[rev-vdW-DF2] Mo_4 cluster on the clean m-WO₃(001) surface, lowest total energy among the structures sampled, no cluster-surface reaction (remark: the same calculation in r2SCAN+rVV10 missed its lab check; an atom lies within the surface; may include a change of the surface itself; includes a change of depth between the clusters; rests on an intact structure that is metastable against reacting with the surface): detachment energy of one atom to an isolated adatom = -0.10 eV